First-principles data

r2SCAN+U gives Ba2NiSeO6 (P63mc) a total magnetic moment per atom of 0.00 μB/atom. r2SCAN predicts that orthorhombic SmFe10Al2 (Immm, No. 71) (remark: 4f moments left out) has a total magnetic moment per atom of 1.87 μB/atom. PBEsol predicts that orthorhombic ScFe2GeC (Cmcm, No. 63) (remark: the magnetic order is undecided) has a total magnetic moment per atom of 0.00 μB/atom. r2SCAN+U gives NaCoTaO4 (P1) (remark: the magnetic order is undecided) a total magnetic moment per atom of 0.05 μB/atom. r2SCAN predicts that orthorhombic Ta3C (Immm, No. 71) has a total magnetic moment per atom of 0.00 μB/atom. r2SCAN+U predicts that orthorhombic VMoF7 (Imma, No. 74) has a total magnetic moment per atom of 0.44 μB/atom. r2SCAN gives orthorhombic vanadyl phosphate (Pmmn, No. 59) a total magnetic moment per atom of 0.00 μB/atom. r2SCAN gives cubic CoGaAl (F-43m, No. 216) a total magnetic moment per atom of 0.00 μB/atom. r2SCAN+rVV10 gives MnZrSe3 (P21/m) a total magnetic moment per atom of 0.02 μB/atom. r2SCAN+rVV10 predicts that tetragonal Si2CO6 (P4_2/mnm, No. 136) has a total magnetic moment per atom of 0.00 μB/atom. r2SCAN gives hexagonal HfTi7MnB18 (P6mm, No. 183) (remark: the magnetic order is undecided) a total magnetic moment per atom of 0.10 μB/atom. r2SCAN predicts that cubic Mg6IrO8 (Fm-3m, No. 225) (remark: the magnetic order is undecided) has a total magnetic moment per atom of 0.07 μB/atom. r2SCAN predicts that tetragonal BaMg3O4 (P4/nmm, No. 129) has a total magnetic moment per atom of 0.00 μB/atom. r2SCAN predicts that orthorhombic LaAlZrO5 (Pbam, No. 55) has a total magnetic moment per atom of 0.00 μB/atom. r2SCAN predicts that orthorhombic YV5Co3 (Pmma, No. 51) (remark: the magnetic order is undecided) has a total magnetic moment per atom of 0.25 μB/atom. r2SCAN+rVV10 gives monoclinic Cs7KTl4Mn4Br12Cl12 (C2, No. 5) a total magnetic moment per atom of 0.00 μB/atom. r2SCAN+rVV10 gives trigonal BiNbSe4 (P3, No. 143) (remark: the magnetic order is undecided) a total magnetic moment per atom of 0.14 μB/atom. r2SCAN gives V5Si3 (Pnma) (remark: the magnetic order is undecided) a total magnetic moment per atom of 0.11 μB/atom. r2SCAN predicts that orthorhombic Zn2Sc2O5 (Pnma, No. 62) has a total magnetic moment per atom of 0.00 μB/atom. r2SCAN+rVV10 predicts that orthorhombic Ag2Zn3SiAs4 (Pmma, No. 51) has a total magnetic moment per atom of 0.00 μB/atom. r2SCAN gives monoclinic SbO2F (P2_1/c, No. 14) a total magnetic moment per atom of 0.00 μB/atom. r2SCAN predicts that triclinic Ba2V2Se5 (P-1, No. 2) (remark: the magnetic order is undecided) has a total magnetic moment per atom of 0.00 μB/atom. r2SCAN predicts that orthorhombic BaSn2O5 (Immm, No. 71) has a total magnetic moment per atom of 0.00 μB/atom. r2SCAN+rVV10 predicts that YBiIrO5 (Pmm2) (remark: the magnetic order is undecided) has a total magnetic moment per atom of 0.06 μB/atom.